Calculated properties

With rev-vdW-DF2, we obtain for the reaction MoCp(CO)(NO)* → MoCp(NO)* + CO* on Mo(111) (remark: this method puts whole depositions too far uphill) a reaction energy with each species adsorbed separately of 0.17 eV.

Calculations on a boron-for-magnesium substitution next to a scandium-for-magnesium substitution in MgO (charge 0, C1 symmetry) with PBEsol at r2SCAN's lattice yield a mean B–O distance (defect B to 2 O neighbours) of 1.492 Å.

Calculations on osmium diffusion by exchange with a vacancy in TiN in Fm-3m (on Ti's site, paired with a vacancy of Ti) with optB86b-vdW on r2SCAN geometries (remark: not checked against measurements) yield a solute–vacancy binding energy (positive = attractive) of 0.32 eV.

With rev-vdW-DF2, we obtain for the reaction Al(CH3)2Cl* → Al(CH3)Cl* + CH3* on Al-terminated θ-CuAl2(001) precovered with 2.2 Me-amd per nm² (1.83 nm² cell, Me-amd: N,N'-dimethylacetamidinate) (remark: this method missed its lab check on clean surfaces' barriers; the layer has a lower arrangement that the search missed; the barrier may be too high, as the path starts above the reactants' lowest state; counts from the reactant's rearranged layer; the top may be too high, as its layer is in a higher form than the reactant's; the clean surface's cell may differ in width) a ΔETS relative to the clean surface (gas-phase reference for both) of 0.49 eV.

Calculations on the CH3/Al3Sc(111) adsorption system (Al/Sc-terminated, 4.3 N(CH3)2/nm² preadsorbed) (1.16 nm² cell) with optB88-vdW//rev-vdW-DF2 (remark: the same calculation in rev-vdW-DF2 missed its lab check on clean surfaces) yield a binding energy to the surface (negative if bound) of -1.84 eV and an adsorption energy difference from the bare surface (positive if weaker) of 0.30 eV.

With r2SCAN with a full core hole, we obtain for an O atom (of a hydroxyl; neighbours In at 2.02 Å (which has 4 O), In at 2.12 Å (5 O); H at 0.996 Å; 1.0 Å from the defect) at interstitial H (charge +1; as a hydroxyl; nearest metals Zn at 2.4 Å, In at 2.5 Å, In at 2.7 Å, In at 2.7 Å and Zn at 3.6 Å) in a-InGaZnO4 at a low density of 5.24 g/cm³ (remark: such values missed their lab check; a learned potential made the glass) an O K-edge absorption onset shift relative to the same atom without the defect of 1.90 eV and a defect-induced shift of the same atom's O K-edge absorption centroid of 0.98 eV.

With r2SCAN, we obtain for an In atom (neighbours O at 2.09, 2.15, 2.21, 2.24, 2.26 and 2.45 Å; nearest metal In at 3.15 Å; 2.52 Å from the defect) at an O vacancy (charge +2; the missing O was bonded to 3 In; nearest metals In at 2.3 Å, In at 2.5 Å, In at 3.2 Å, In at 3.6 Å and In at 3.7 Å) in amorphous In-Zn oxide (In:Zn = 5:1) (remark: not checked against measurements; a learned potential made the glass; includes a lasting rearrangement of the glass; without the cell's charged background, about 0.2 eV higher per unit of positive charge; with the core hole its sign may differ) an initial-state In 1s core-level binding energy shift relative to the In average in the defect-free film of 0.38 eV and an initial-state In 1s core-level binding energy shift relative to the same atom in the defect-free structure of 0.53 eV.

Calculations on thermal ALD of Ni on Ni(111) from NiCp(NO), then CH3OH (doses: 10 Pa for 2 s then 100 Pa for 10 s, with 5 s purges) with a mean-field microkinetic model on optB88-vdW//rev-vdW-DF2 (worse than guessing on published processes) (remark: this model missed its lab check; the model has no sink for the precursor's carbon, so any that stays limits growth; no growth of Ni, with solid C favoured; that may be false, as this functional puts deposition too far uphill) yield a net growth per cycle of nickel at a deposition temperature of 100 °C of 0.00 atoms/nm², a net growth per cycle of nickel at a deposition temperature of 200 °C of 0.00 atoms/nm², a net growth per cycle of nickel at a deposition temperature of 300 °C of 0.00 atoms/nm² and a net growth per cycle of nickel at a deposition temperature of 400 °C of 0.00 atoms/nm².

With HSE06 on r2SCAN geometries, we obtain for one extra Ag atom in phosphosilicate glass whose P:Si atomic ratio is 1:8 (charge 0, mean over cells' lowest sites) (remark: not checked against measurements; the glass is a bond-switching model) an insertion energy relative to an isolated Ag atom of 0.15 eV.

With r2SCAN+rVV10 on rev-vdW-DF2 geometries, we obtain for an ordered monolayer of the phosphonic acid C2H7O3P (R-PO(OH)2 → RPO3H* + ½ H2, R = ethyl) on (111) face of bare aluminum (4.84 molecules per nm², 1 per cell) (remark: this kind of calculation missed its lab check; such changes were mostly too negative; a thicker slab binds a little more weakly) a work function change upon coating of -2.27 eV.

Calculations on polar orthorhombic (Pca21) Hf0.5Zr0.5O2 with Y on 12.5% of the cation sites and F on 6.25% of the anion sites (stress-free, one quasi-random Hf14Zr14Y4O60F4 cell, uniform polarization reversal with oxygen crossing the cation planes, through Pbcm) with LDA (remark: not checked against measurements) yield a switching barrier Eb of 144.9 meV per formula unit, a relative energy of the reversed state (initial state = 0, dopants not redistributed) of 6.6 meV per formula unit and a c-axis spontaneous polarization, half the polarization change on switching of 64.1 μC/cm2.

With PBEsol on HSE06 geometries, we obtain for F on O's site next to La on Hf's site in monoclinic HfO2 in P21/c (charge -1, spin 1/2, on the O site with 3 Hf at a mean 2.08 Å, about C1 symmetry, nucleus: Hf with 6 O at 2.07 to 2.28 Å and 1 F at 2.12 Å, with the most spin) (remark: hardly checked against measurements for such a metal; this charge is never the stable one; the orbital term is left out, and may be large; the isotropic part lacks core polarization) an isotropic component of the ¹⁷⁷Hf hyperfine tensor of 10.5 MHz and a ¹⁷⁷Hf anisotropic hyperfine parameter b (A∥ = a + 2b) of 6.72 MHz.

Calculations on the transfer of one hydrogen atom from AlH(CH3)2* to the surface, leaving Al(CH3)2*, on Al/Ni-terminated NiAl(110) with Ni preadsorbed at an areal density of 22.4 nm⁻² (0.94 nm² cell) with harmonic transition-state theory on r2SCAN+rVV10//rev-vdW-DF2 (remark: the same calculation in rev-vdW-DF2 missed its lab check on clean surfaces' barriers; may include the slab's own magnetism) yield a log10 of the reactive sticking probability at 300 °C of 0.0.

With r2SCAN, we obtain for Co on Sc's site in ScAl in Pm-3m (remark: not checked against measurements; may not be converged with the cell's size) a Co impurity formation energy, referenced to bulk Co and bulk Sc of 0.98 eV.

With CCSD(T)//ωB97X-D3(BJ), we obtain for the gas-phase dissociative ionization e⁻ + SnMe3Et → SnMe3⁺ + C2H5 + 2 e⁻ (remark: not checked against measurements) a thermodynamic energy threshold E_thr at 0 K of 9.21 eV.

Calculations on BN in P6_3/mmc (layered hexagonal structure, in tension along [2-1-10], other stresses relaxed) with r2SCAN+rVV10 yield a frequency of the softest non-translational phonon mode in a small supercell under 18.8% tensile strain (negative values denote imaginary modes) of 1.63 THz and a frequency of the softest non-translational phonon mode in a small supercell under 22.5% tensile strain (negative values denote imaginary modes) of 2.16 THz.

With LC-ωPBE-D3(BJ)/SMD//B3LYP-D4, we obtain for the Ti-N bond-breaking reaction in wet etching of an oxidized titanium nitride surface (modeled as the cluster Ti(OH)3-NHTi(OH)3) by aqueous H2SO4 (3 further explicit waters, etchant at 1 mol/L, its parts already together, a path on which the metal first binds the new group) (remark: this method missed its lab check; the metal has fewer neighbors than in many solids, so may react far more easily than its film; the metal may hold too few waters; ωB97M-V's barriers on metals are below measured ones; forms with a further bridge, which can be much lower, were left out) an effective activation Gibbs energy at 25 °C (maximum rise above the lowest preceding minimum, reactants included) of 36.8 kJ/mol and a log10 of the Eyring rate constant per bond (s⁻¹) at 25 °C and 1 M preassociated etchant of 6.3.

Calculations on S substituting for Ni at the coincidence interface of Si-terminated NiSi2(111) with O-terminated α-quartz SiO2(0001) (one solute atom per 0.88 nm², matched at 7:4 surface cells, rotated by 19.1°, SiO2 strained by 2.4% and 2.4%) with r2SCAN (remark: this method missed its lab check; an idealized interface, with no sites tried inside the SiO2; the partner has distorted; may depend strongly on the coverage; the conductor would break within itself first; the bare oxygen-rich face may have a lower form) yield a solute-induced change in the work of separation per solute atom in the Rice-Wang model, solute on the NiSi2 side after fracture (negative = embrittling) of -0.85 eV and a change in interfacial work of separation ΔW_sep per area, solute on the NiSi2 side after fracture of -0.15 J/m2.

Calculations on an ordered monolayer of the carboxylic acid C13H26O2 (R-COOH → RCOO* + H*, R = dodecyl, H* on a surface anion) on clean rutile TiO2 (110) surface (5.23 molecules per nm², 2 per cell) with rev-vdW-DF2 (remark: this kind of calculation missed its lab check; sensitive to the slab's thickness; such changes were mostly too negative; not every molecule is bonded to the surface; protons moved, so the layer isn't quite the equation's product) yield a Φ_coated − Φ_uncoated (step in E_vac at zero band bending) of -1.98 eV.

With rev-vdW-DF2, we obtain for the band of the symmetric C-H stretch of CH3 bonded to Mo (one mode per cell) at the reacting site after the step O-MoCl4* + AlMe3 → O-MoMeCl3* + AlMe2Cl (earlier: MoCl5 binds at O-H and loses Cl as HCl) on (101) surface of α-cristobalite SiO2 with 4.9 Q³ silanols/nm² (1.6 nm² cell) (remark: not checked against measurements; the product may have lower forms) an absolute IR intensity A per cell (E-field perpendicular to the surface) of 1.1 km/mol.

With CCSD(T)//ωB97X-D3(BJ), we obtain for the gas-phase dissociative electron attachment e⁻ + MgCp(SMe) → MgCp + SMe⁻ (remark: not checked against measurements) a thermodynamic energy threshold E_thr at 0 K of 1.48 eV.

With RPBE on rescaled r2SCAN geometries, we obtain for an extra C atom in amorphous Ru80P20 (in one cell, at the most stable site, with nearby atoms Ru 2.00, Ru 2.01, Ru 2.02, Ru 2.08, Ru 2.10, Ru 2.24 Å away, without zero-point energy) (remark: not checked against measurements; a learned potential made the glass) a solution energy at the most stable site per atom, relative to diamond of 0.46 eV.

With optB88-vdW//rev-vdW-DF2, we obtain for the surface reaction CH3CH2I_ads → C2H5_ads + I_ads on Ir(111) with 2.9 × 10¹⁴ cm⁻² of preadsorbed PF3 (1.03 nm² cell) (remark: the same calculation in rev-vdW-DF2 missed its lab check on clean surfaces' barriers) a forward activation barrier from the adsorbed reactant of 0.72 eV, an activation energy of the reverse reaction from the separately adsorbed products of 1.84 eV and a ΔETS relative to the clean surface (gas-phase reference for both) of 0.28 eV.

With HSE06 on r2SCAN geometries, we obtain for an In atom (neighbours O at 2.07, 2.11, 2.16 and 2.20 Å; H at 1.79 Å; nearest metal In at 3.36 Å; 1.79 Å from the defect) at interstitial H (charge -1; as H on metal; nearest metals In at 1.8 Å, In at 1.9 Å, In at 3.0 Å, In at 3.1 Å and In at 3.1 Å) in amorphous In-Ga oxide (In:Ga = 3:1) (remark: such values missed their lab check, which had only other elements; a learned potential made the glass; usually not the lowest form at this charge) a ¹¹⁵In quadrupole coupling C_Q (eQV_zz/h) of -139 MHz and a quadrupolar asymmetry of 0.72.